## clean (110) surface of InP, etch step CF4(g) → CF3 (on 1 P) + F (on 1 In) (CF4 breaking its C-F bond), 1.47 nm² surface cell
r2SCAN+rVV10 results
r(F-C) at the TS, bond broken: 1.96 Å
lower bound for the TS imaginary mode (magnitude): 306 1/cm

## bare (10-10) surface of GaN, ordered monolayer of C6H6O (R-OH → RO* + H*, R = phenyl, H* on a surface anion), coverage 4.06 molecules nm⁻², 2 per surface cell
rev-vdW-DF2 results
mean molecule–substrate bond count: 1.5 per molecule
average length of the bonds between the molecule's oxygen and surface gallium: 1.90 Å
distance from the adsorbed molecule's C to the surface Ga it is bonded to: 2.28 Å

## monoclinic hafnium oxide, Mg_{Hf}–Ta_{Hf} complex, charge 0, spin 1/2, about C1 symmetry, nucleus: O with 3 Hf at 2.04 to 2.18 Å, 2.73 Å from the atom with the most spin
r2SCAN on HSE06 geometries results
remark: this charge is never the stable one
electric quadrupole interaction constant eQV_zz/h of O-17: 1.22 MHz
Voronoi spin population of the atom: 0.058 electrons

## clean Si(001)-2×1, band of the Ge-Si stretch of SiH3 bonded to Ge (one mode per cell) at the reacting site after the step SiH4(g) → SiH3* + H* (at neighbouring atoms of two dimers in one row (bare Si and bare Ge)), 2.4 nm² cell
rev-vdW-DF2 results
remark: not checked against measurements; the product may have lower forms
out-of-plane IR intensity per cell: 0.0 km/mol

## c-boron nitride, diffusion of the Zr_{B}-Va_{B} complex, path: the lowest for long-range travel, charge -2
HSE results
remark: not checked against measurements
lowest eigenvalue of the saddle-point elastic dipole tensor relative to the orientation-averaged ground state (positive for lattice expansion): -23.3 eV
second-largest eigenvalue of the migration dipole tensor P_sad − ⟨Pgs⟩, ground state averaged over its orientations, positive sign for dilation: 6.1 eV
largest principal value of the saddle-point elastic dipole tensor relative to the orientationally averaged ground-state dipole tensor (positive for lattice expansion): 26.3 eV

## splitting of surface-bound BOC(CH3)(CHC(CH3)(O)) into surface-bound acac and one B adatom on the (100) face of Rh, acac: acetylacetonate
r2SCAN+rVV10//rev-vdW-DF2 results
remark: not checked against measurements
surface reaction energy ΔE, each adsorbate in its own cell: 0.09 eV

## P6_3mc ZnO with a substitutional Ca_Zn concentration of 5.9×10²⁰ cm⁻³ (1.39% of Zn sites), periodically repeated neutral dopants, lattice constants fixed at the undoped r2SCAN values
r²SCAN results
remark: not checked against measurements
average linear lattice strain if the cell were allowed to relax: 0.171 %
relative change in lattice parameter c on relaxing the cell: 0.081 %
lattice strain perpendicular to the c axis upon cell relaxation: 0.215 %
fractional lattice constant change divided by dopant number density: 2.90 Å^3
calculated shift in band-gap energy when only the dopants' lattice strain is included: -0.006 eV

## monoclinic ZrO2 (space group P21/c), Ni on Zr's site, net spin 2 μB at charge -2 and 1 μB at charge -3
HISS results
remark: from an extrapolated curve; such values missed their lab check
Franck–Condon shift dFC in charge state -3, from the geometry of charge state -2: 1.45 eV

## clean (100) surface of MgO, C atom (bonded to H and 2 C, and to Mg of the surface) of intact adsorbed hexafluoroacetylacetone (enol), surface concentration Γ = 0.71 nm⁻²
r2SCAN ΔSCF on r2SCAN+rVV10 geometries results
remark: not checked against measurements; at best metastable, as a reacted form is lower; a bond of the surface opens
C 1s core-level shift relative to C bonded to H and 2 C in gas-phase Hhfac: -3.20 eV
initial-state part of the C 1s shift (relative to C bonded to H and 2 C in gaseous Hhfac): -2.09 eV
final-state (screening) part of the C 1s shift (relative to C bonded to H and 2 C in gaseous Hhfac): -1.11 eV

## amorphous In-Ga-O with In:Ga = 2:1, In atom (bonded to 5 O at 2.05 to 2.41 Å), pristine, quenched model 5
r²SCAN results
remark: such values missed their lab check, which had only other elements; a learned potential made the glass
¹¹⁵In quadrupolar coupling constant C_Q: 310 MHz
asymmetry parameter η of the electric field gradient tensor: 0.24

## zirconium diboride (space group P6/mmm), vacancy-mediated Ag diffusion, occupying the Zr lattice site, associated with a missing Zr atom
PBEsol on r2SCAN geometries results
remark: not checked against measurements; activation energies built on it missed their lab check
Em in the (001) plane: 4.82 eV
upper bound on the migration barrier for three-dimensional diffusion: 8.49 eV
highest transition-state energy among the impurity hops, referenced to the ground-state impurity–vacancy complex: 0.77 eV

## AlN(10-10), with one OH on each top Al and one H on each top N, band of the bend of NH bonded to three Al (the 3rd highest in wavenumber of 3 such; 2 modes per cell) at the reacting site after the step O-H* + MoO2Cl2 → O-MoO2Cl* + HCl, 0.9 nm² cell
r2SCAN+rVV10 results
remark: the product may have lower forms
harmonic wavenumber of the lowest mode in the band: 867 1/cm
highest harmonic normal-mode frequency within the band: 900 1/cm
band position in the harmonic approximation with the electric vector perpendicular to the surface: 886 1/cm
harmonic frequency for in-plane polarization: 894 1/cm

## 4H-silicon carbide, Al_{C}, 4H polytype, charge -1, on the C site with 4 Si at 1.89 Å, atom: Si with 3 C at 1.89 Å and 1 Al at 2.18 Å, 2.2 Å from the defect
r²SCAN results
remark: metastable, as the same atoms form a lower defect
ground-state Bader charge of Si: 1.42 e
shift in the QTAIM atomic charge of Si from its value in the defect-free crystal: -1.31 e

## Ge vacancy near the Al2O3/Ge(001) interface, 3.3 Å inside the Ge from Ge/Al2O3 interface 1 (top (001) face of Ge), site with 4 bonds to Ge
HSE results
remark: one site in one model; this method missed its lab check
isotropic part of the 73Ge hyperfine tensor at the atom with the largest spin, charge state -3: -173.3 MHz

## thermal ALD of CuAl on Al/Cu-terminated η2-CuAl(001) (axes b < c < a) from [CuCl]3, then AlH3(N(CH3)3), doses: 10 Pa for 2 s then 100 Pa for 10 s, with 5 s purges
a mean-field microkinetic model on r2SCAN+rVV10//rev-vdW-DF2 (worse than guessing on published processes) results
remark: this model missed its lab check; growth may be false or begin too cold, as the functionals may put it too far downhill; growth from the precursor alone may be false; saturation is unsure, as dense layers rebuild the surface; unlimited, CVD-like growth from an endless supply of gas, off the film's composition; the amount may depend on the film's assumed reach; the co-reactant alone keeps depositing its own metal
net GPC (Al, 200 °C): 720 atoms/nm²
net GPC (Cu, 200 °C): 74 atoms/nm²
net GPC (Al, 300 °C): 94000 atoms/nm²
net GPC (Cu, 300 °C): 78 atoms/nm²
net GPC (Al, 400 °C): 3.2e+06 atoms/nm²
net GPC (Cu, 400 °C): 80 atoms/nm²

## molybdenum phosphide (space group P-6m2), unsupported (0001) film with a thickness of 3.02 nm, made, conduction along [11-20] at 300 K, ordered array of 5.5 fluorine adatoms per nm² on the upper face of 19 atomic layers ending in molybdenum on both sides
RPBE on rescaled r2SCAN geometries results
remark: not checked against measurements
conductance per unit width in the ballistic limit: 21.4 G₀/nm
G_ballistic/A: 0.546 ×10¹⁵ S/m²
conductance per unit cross section relative to bulk in the ballistic limit: 0.903
conductivity normalised by its bulk value at the same constant τ: 0.574
ballistic conductance ratio G/G_clean (same crystallographic direction): 0.918

## Y diffusion along the coincidence interface of Rh(111) with Ti-terminated TiN(111), matched at 16:13 surface cells, rotated by 13.9°, TiN strained by -0.4% and -0.4%
GGA-PBEsol results
remark: the same calculation in r2SCAN missed its lab check; an idealized interface
ΔE_sub of Y relative to the most stable Y state there: 0.00 eV
excess energy of the Y_Rh–V_Rh defect complex over the most favorable Y state there: 1.01 eV

## zinc-blende GaAs (space group F-43m), Zn on Ga's site next to a vacancy of As, charge +1, spin 1/2, about Cs symmetry, nucleus: As with 4 Ga at 2.45 to 2.46 Å, 6.19 Å from the atom with the most spin
PBEsol on HSE06 geometries results
remark: this charge is never the stable one; the sign means little, as η is near 1
quadrupole coupling constant e²qQ/h of ⁷⁵As: -5.21 MHz

## HF/SnO2(110) (rutile, 7.0 molecules nm⁻² adsorbed on the clean surface), 1.29 nm² surface cell
r2SCAN+rVV10 results
remark: sensitive to the slab's thickness
VBM of the upper half of the slab vs. vacuum: -8.82 eV
CBM of the slab's upper half vs. vacuum: -6.05 eV

## reaction SiH3CH3* → CH3* + SiH3* on Si-terminated MnP-type RhSi(011) (axes b < a < c) precovered with 8.8 Cl per nm², surface cell area 1.58 nm²
r2SCAN+rVV10//rev-vdW-DF2 results
remark: not checked against measurements; a pose with a barely broken bond is lower; an adsorbed state may be short-lived
surface reaction energy ΔE, each adsorbate in its own cell: -0.59 eV

## tungsten mononitride (space group Pm-3m), Be_{W}
RPBE on r2SCAN geometries results
remark: not checked against measurements
dissolution energy of Be with elemental bulk Be and W as reference states: 1.82 eV

## bare Pt(111) surface, ordered monolayer of the phosphonic acid C6H2F5O3P (R-PO(OH)2 → RPO3H* + ½ H2, R = pentafluorophenyl), coverage 4.28 molecules nm⁻², 2 per surface cell
rev-vdW-DF2 results
remark: not checked against measurements
monolayer formation energy per molecule from the uncoated substrate and the vapor (negative values favorable): -1.12 eV
area-normalized reaction energy with respect to the uncoated substrate and the vapor (negative values favorable): -4.8 eV/nm²
WF of the uncoated surface: 5.99 eV

## α-quartz silica, Ge_{Si}–N_{O} complex, charge-state-specific ground-state geometry
HSE results
remark: its two charges lie on unlike sites or axes; not checked against measurements
transition level ε(+/0) measured from the VBM: 1.17 eV
pressure dependence of the (+1/0) level above EV, d(ET − EV)/dP: 1 meV/GPa
linear pressure coefficient of E_CBM − ε(+1/0): 104 meV/GPa

## CH3CH2CH3 adsorbed on Ir(100)
optB88-vdW//rev-vdW-DF2 results
remark: the same calculation in rev-vdW-DF2 missed its lab check on binding energies
ΔG_ads (harmonic approximation, 200 °C, 10 Pa): 0.55 eV
ΔG_ads (harmonic approximation, 300 °C, 10 Pa): 0.77 eV
ΔG_ads (harmonic approximation, 400 °C, 10 Pa): 0.99 eV